Task: estimate the DFT (LDA) result for Si substituting for Ge in La4GeAs2 (I-42d) (1 in 4).
Answer: near-Fermi-level density of states (DOS, window half-width ≈ 0.4 eV) 0.778 states/eV per atom

Task: estimate the DFT (PBEsol) result for Sn at the Mn position in Co2MnGe (Fm-3m) (sublattice concentration 1/8).
Answer: near-Fermi-level density of states (DOS, window half-width ≈ 0.4 eV) 0.417 states/eV per atom, spin polarization near the Fermi level 49.58 %, net spin magnetization integrated over the cell 37 μB and largest single-site spin moment (m_max) 3.084 μB

Q: What does DFT (r2SCAN) give for a neutral Pd-site vacancy (site 3 of 3) in NiPd3Se6 (R3) (30-atom supercell)?
A: The near-Fermi-level density of states (DOS, window half-width ≈ 0.4 eV) is 0.529 states/eV per atom.

Task: estimate the DFT (PBEsol) result for Ni substituting for Pd in MgPt5Pd2 (C2/m) (1 in 8).
Answer: near-Fermi-level density of states (DOS, window half-width ≈ 0.4 eV) 1.021 states/eV per atom

Q: What does hybrid DFT (HSE06) give for Mo3Ta3C4N2 (P2)?
A: The near-Fermi-level density of states (DOS, window half-width ≈ 0.4 eV) is 0.272 states/eV per atom and the excess enthalpy over a mechanical mixture of Pmm2 TaMoN2 and Pmm2 TaMoC2 is -137.4 meV per atom.

Task: estimate the DFT (r2SCAN) result for Cu at the Mg position (12-fold site) in In2ZnMg6 (P-62m) (sublattice concentration 1/18).
Answer: near-Fermi-level density of states (DOS, window half-width ≈ 0.4 eV) 0.366 states/eV per atom

Task: estimate the hybrid DFT (HSE06) result for Y4SrSe5 (R-3m).
Answer: near-Fermi-level density of states (DOS, window half-width ≈ 0.4 eV) 0.343 states/eV per atom

Task: estimate the DFT (r2SCAN) result for neutral H in an interstitial position in Sn3Ga3Nb10 (P1) (32-atom supercell).
Answer: near-Fermi-level density of states (DOS, window half-width ≈ 0.4 eV) 0.566 states/eV per atom

Task: estimate the hybrid DFT (HSE06) result for Ga3Ti4 (Cmmm).
Answer: near-Fermi-level density of states (DOS, window half-width ≈ 0.4 eV) 0.350 states/eV per atom

Task: estimate the hybrid DFT (HSE06) result for N at the O position in Y5Ge3O (P63/mcm) (sublattice concentration 1/4).
Answer: near-Fermi-level density of states (DOS, window half-width ≈ 0.4 eV) 0.279 states/eV per atom

Q: What does DFT (r2SCAN) give for Ag at the Au position (site 2 of 2) in CuAu3 (Pmmn) (sublattice concentration 1/24)?
A: The near-Fermi-level density of states (DOS, window half-width ≈ 0.4 eV) is 0.281 states/eV per atom.

Q: What does hybrid DFT (HSE06) give for a neutral As-site vacancy (site 1 of 3) in ordered In0.6Al0.4As (C2/m) (30-atom supercell)?
A: The near-Fermi-level density of states (DOS, window half-width ≈ 0.4 eV) is 0.269 states/eV per atom.

Task: estimate the DFT (r2SCAN) result for P at the S position (next to 1 Hf and 2 Zr) in a sheet of TaZrHfS6 (sublattice concentration 1/18) (remark: doubtful).
Answer: near-Fermi-level density of states (DOS, window half-width ≈ 0.4 eV) 0.305 states/eV per atom

Task: estimate the DFT (r2SCAN) result for a neutral Ru self-interstitial in RuCaB (P4/nmm) (24-atom supercell).
Answer: near-Fermi-level density of states (DOS, window half-width ≈ 0.4 eV) 0.559 states/eV per atom

Q: What does DFT (PBEsol) give for a neutral Pd vacancy (13-fold site) in MgPd5Zn2 (I4/mmm) (32-atom cell)?
A: The near-Fermi-level density of states (DOS, window half-width ≈ 0.4 eV) is 0.285 states/eV per atom.

Q: What does AM05 give for Rh5MnSe8 (I-4m2)?
A: The near-Fermi-level density of states (DOS, window half-width ≈ 0.4 eV) is 0.533 states/eV per atom, the spin polarization near the Fermi level is 4.04 % and the largest single-site spin moment (m_max) is 3.579 μB.

Q: What does r²SCAN+SOC give for Sn at the Ge position in Ir7Y4Ge6 (Im-3m) (8.33% Sn substitution)?
A: The near-Fermi-level density of states (DOS, window half-width ≈ 0.4 eV) is 0.362 states/eV per atom.

Task: estimate the DFT (LDA) result for ScLa2Ge2 (P4/mbm).
Answer: near-Fermi-level density of states (DOS, window half-width ≈ 0.4 eV) 0.857 states/eV per atom

Q: What does DFT (r2SCAN) give for a neutral O vacancy (site 5 of 6) in Zn3InFeO6 (R3m) (33-atom cell) (remark: not the ground state)?
A: The near-Fermi-level density of states (DOS, window half-width ≈ 0.4 eV) is 0.176 states/eV per atom, the spin polarization near the Fermi level is 42.12 %, the net spin magnetization integrated over the cell is 14.5 μB and the largest single-site spin moment (m_max) is 4.063 μB.

Task: estimate the DFT (r2SCAN) result for a neutral Fe-on-Mg antisite defect in Ga2Ir2FeTi2Mg (P-4m2) (32-atom supercell).
Answer: near-Fermi-level density of states (DOS, window half-width ≈ 0.4 eV) 0.556 states/eV per atom, spin polarization near the Fermi level -4.36 %, net spin magnetization integrated over the cell 5.975 μB and largest single-site spin moment (m_max) 2.039 μB

Q: What does TASK give for a neutral Al-on-Cu antisite defect in Al3Cu2Ir (P4/mmm) (24-atom supercell)?
A: The near-Fermi-level density of states (DOS, window half-width ≈ 0.4 eV) is 0.264 states/eV per atom.

Q: What does SOGGA give for In2Pd4YCa (P-6m2)?
A: The near-Fermi-level density of states (DOS, window half-width ≈ 0.4 eV) is 0.510 states/eV per atom.

Q: What does r²SCAN+D3(BJ)-ATM+SOC give for a neutral Zr-site vacancy in Nb2ZrN3 (R32) (48-atom supercell)?
A: The near-Fermi-level density of states (DOS, window half-width ≈ 0.4 eV) is 0.319 states/eV per atom.

Task: estimate the OFR2 result for BiIn2Te (R-3m).
Answer: near-Fermi-level density of states (DOS, window half-width ≈ 0.4 eV) 0.430 states/eV per atom

Task: estimate the DFT (PBEsol) result for Cu substituting for Mn (site 3 of 4) in Zr3TaMn8 (Cm) (1 in 24).
Answer: near-Fermi-level density of states (DOS, window half-width ≈ 0.4 eV) 1.259 states/eV per atom, spin polarization near the Fermi level 13.35 %, net spin magnetization integrated over the cell 13.03 μB and largest single-site spin moment (m_max) 1.206 μB

Task: estimate the DFT (r2SCAN) result for Cl at the O position (next to 2 Ru) in layered perovskite distrontium ruthenate (12.5% Cl substitution).
Answer: near-Fermi-level density of states (DOS, window half-width ≈ 0.4 eV) 0.398 states/eV per atom

Task: estimate the DFT (PBEsol) result for ScCoGa3 (Pm-3m).
Answer: near-Fermi-level density of states (DOS, window half-width ≈ 0.4 eV) 0.472 states/eV per atom

Task: estimate the DFT (LDA) result for N at the Ge position (site 3 of 6) in Sn3Ge3Si (Cm) (16.7% N substitution).
Answer: near-Fermi-level density of states (DOS, window half-width ≈ 0.4 eV) 0.206 states/eV per atom

Q: What does DFT (PBEsol) give for Ni at the In position in InTi3S6 (R-3) (sublattice concentration 1/4)?
A: The near-Fermi-level density of states (DOS, window half-width ≈ 0.4 eV) is 0.499 states/eV per atom.

Task: estimate the HISS result for vanadium at the Ti position in L12 titanium trialuminide (sublattice concentration 1/8).
Answer: near-Fermi-level density of states (DOS, window half-width ≈ 0.4 eV) 0.419 states/eV per atom

Q: What does DFT (r2SCAN) give for neutral H in an interstitial position in Al4Au8Y (C2/m) (26-atom supercell)?
A: The near-Fermi-level density of states (DOS, window half-width ≈ 0.4 eV) is 0.300 states/eV per atom.

Task: estimate the SG4 result for a neutral Cu-on-Te antisite defect (next to 3 Cu and 1 W) in WNbCu6Te8 (P-4m2) (32-atom supercell).
Answer: near-Fermi-level density of states (DOS, window half-width ≈ 0.4 eV) 0.273 states/eV per atom